hafnium dioxide [Pca2₁, #29], Sr–Y complex (Sr_Hf–Y_Hf), lowest-energy structure taken separately for each charge | DD-r2SCAN (remark: the pair may not be bound; not checked against measurements) | relaxation volume (charge -3, Fermi level at the valence band top): 23.7 Å³ | relaxation volume (charge -3, Fermi level at the conduction band bottom): 18.2 Å³ | slope of the formation energy with tensile biaxial strain in the (001) plane (charge -3, Fermi level at the valence band top): -442 meV/% | slope of the formation energy with tensile strain under uniaxial stress along [100] (charge -3, Fermi level at the valence band top): -64 meV/%
an O vacancy with 2 La in place of 2 Hf beside it near the interface of amorphous HfO2 on amorphous In2O3, 1.0 Å into the amorphous HfO2 from interface 1 | TASK (remark: one site in one model; a metastable level in HSE06; involves a charge at which the stack's own anions bond to each other; the same calculation in HSE06 missed its lab check) | transition level above valence band of amorphous In2O3 (+2/+1): 0.87 eV
α-cristobalite SiO₂(101) surface with 4.9 single silanol groups per nm², C atom (in CH6AlN2; bonded to 3 H and Al) of the adsorbed product of the step O-AlMe2* + N2H4 → O-AlMe(NHNH2)* + CH4 (earlier: AlMe3 monomer binds at O-H and loses Me as CH4), surface coverage 0.61 nm⁻² | PBEsol ΔSCF on r2SCAN+rVV10 geometries (remark: its lab check passed, but had no case like this; the product may have lower forms) | core-level C 1s binding energy (from the vacuum level of the adsorbate-free surface, calibrated to one measured line): 289.41 eV
interstitial H in amorphous In2O3 (in cells of 150 atoms), 150-atom sample no. 1, Fermi level at the conduction band minimum, against ½H2 | HSE06 (relaxed in HSE06) (remark: a learned potential made the glass; the activation energy is too high, to judge by measurements on In-Ga-Zn oxides) | lowest formation energy plus long-range migration barrier (charge +1): -0.41 eV
amorphous In-Zn oxide (In:Zn = 2:1), Zn atom (bonded to 4 O; 3.90 Å from the defect) at two interstitial H from a split H2 (charge 0; as one H on metal and a hydroxyl; the metals nearest to either H are Zn at 1.8 Å, In at 2.0 Å, Zn at 2.5 Å, In at 2.6 Å and In at 2.6 Å) | r2SCAN (remark: such values missed their lab check; a learned potential made the glass) | quadrupole coupling C_Q of ⁶⁷Zn: -18.4 MHz | field-gradient asymmetry η: 0.64
unmodified NiAl (110) surface, ordered monolayer of the carboxylic acid C9H18O2 (R-COOH → RCOO* + ½ H2, R = octyl) | optB88-vdW on rev-vdW-DF2 geometries (remark: not checked against measurements; a small difference, which magnifies errors) | reaction energy per added molecule (on going from 3.46 to 4.33 per nm², negative if favourable): -2.8 eV
Au [Fm-3m], Ni on Au's site at the 1/2⟨110⟩ edge dislocation, Burgers vector 1/2⟨110⟩, line along ⟨112⟩, glide plane (111), one defect per 10.0 Å of line | r2SCAN on PBEsol geometries (remark: this method missed its lab check in other metals) | binding energy to the dislocation (positive if they attract): 0.11 eV
amorphous InGaZnO_x (In/Ga/Zn molar ratio 5/1/6), O atom (neighbours In at 2.02 Å (which has 5 O), In at 2.08 Å (5 O), In at 2.17 Å (6 O), In at 2.58 Å (6 O)), pristine, quenched model 6 | r2SCAN ΔSCF (remark: not checked against measurements; a learned potential made the glass) | core-level O 1s binding-energy shift (relative to its element's mean in the defect-free film): -0.17 eV
β-Si₃N₄(0001) with surface group densities of 6.0 nm⁻² for NH₂ and 6.0 nm⁻² for NH, etch step (*N)2(*NH)Hf(NH2) + HF(g) → (*N)2(*NH)HfF + NH3(g) (HF replacing NH2; Hf in place of the reacting Si atom; the site also has a dative bond to *NH), 1.50 nm² slab model | r2SCAN+rVV10 (remark: not checked against measurements; a proton is already shared or passed in the adsorbed state) | adsorption energy before reaction (negative if bound): -1.13 eV
amorphous InGaZnO_x (In/Ga/Zn molar ratio 1/4/1), O atom (bonded to 1 In and 2 Ga; 3.96 Å from the defect) at interstitial H (charge +1; as a hydroxyl; nearest metals Ga at 2.5 Å, Ga at 2.6 Å, Ga at 2.6 Å, Ga at 3.1 Å and Ga at 3.2 Å) | LAK on r2SCAN geometries (remark: such values missed their lab check; a learned potential made the glass) | quadrupole coupling C_Q of ¹⁷O: 4.14 MHz
4H-carborundum, O–H complex (O_C–Hᵢ), C k-site, spin moment 0 μB at q = +1, 1 μB at q = 0, not the ground-state structure at q = +1 but a metastable one | HISS (remark: such values missed their lab check) | emission width at 0 K (hole capture at charge 0): 0.41 eV
oxygen vacancy (V_O) close to the interface of indium-terminated InP(001) with Al₂O₃, 5.8 Å into the amorphous Al2O3 from interface 1, the upper cation-terminated (001) face of InP against Al2O3, at a site bonded to 3 Al | HISS (remark: one site in one model; shallow levels aren't counted; a nearby site is lower; a lower state of another sort isn't counted; a lower structure may be missing) | stable charge across the gap of InP: 2 e
extra Ni atom in borophosphosilicate glass with 3 B and 2 P per 14 Si, charge -1 e, most stable site in each amorphous cell, cell-averaged | r2SCAN (remark: the glass is a bond-switching model) | Bader charge of Ni: 0.58 e | net spin moment: 1 μB
cubic Y2O3 [Ia-3], Ti on Y's site, on the Y site with 6 O neighbours at a mean 2.28 Å, net spin 0 μB at charge +1 and 1 μB at charge 0 | HSE06 (remark: the host also self-traps holes; such energies were too low in their lab check) | vertical emission energy if radiative (hole capture at charge 0): 2.39 eV | vertical photoionization energy (hole release from charge +1): 4.91 eV
a shorted capacitor of polar (Pca21) Hf0.5Zr0.5O2 (001) between Si-ended CoSi2(001) electrodes, 8 cation planes thick, ordered alloy, fluorite-type CoSi2 strained to fit the film, abrupt single-domain model, polarization counted from cubic fluorite, with 1/2 O removed and 1/2 F added for each outermost cation at its top interface, at the bottom electrode | TASK on r2SCAN+rVV10 geometries (remark: the same calculation in r2SCAN+rVV10 missed its lab check; the electrode is strained by up to 5.1%; includes any change in the interface's bonding) | change in the electron barrier on polarization switching (pointing away from the electrode minus toward it): 0.09 eV
the reaction Si3H8* → SiH3SiH2* + SiH3* on Si-terminated tetragonal WSi2(112) precovered with 9.6 CO per nm², 1.24 nm² cell | harmonic transition-state theory on optB88-vdW//rev-vdW-DF2 (remark: the same calculation in rev-vdW-DF2 missed its lab check on clean surfaces' barriers; the surface itself rearranges; the layer rearranges into a lower form than its reference; the layer has a lower arrangement that the search missed; counts from the reactant's rearranged layer; the search may have missed a lower arrangement of the layer; may include a further rebuilding of the surface; the layer is metastable; a lower path may have been missed; no saddle, and the path may rise further) | log10 of the forward rate constant in s⁻¹ (200 °C): -15.3 | log10 of the forward rate constant in s⁻¹ (300 °C): -10.3 | log10 of the forward rate constant in s⁻¹ (400 °C): -6.7